Calculated properties

PBE0-D3(BJ) run on gaseous Os(PF3)3 (remark: a ground state's spin is unsure) finished: shortest Os-P distance, centre to ligand = 2.107 Å, maximum centre–ligand Os–P bond distance = 2.191 Å, q_IAO of the central Os = -0.40 e, Bader charge of the central Os atom = -0.04 e